Computed values

Crystal	Symmetry	Theory	Result
NpOBr	R-3m	r2SCAN+rVV10	effective mass of electrons 1.50 mₑ
monoclinic BaNiScTe₃	C2/m	DFT-HSE06	computed minimum vertical gap between the valence and conduction bands 0.70 eV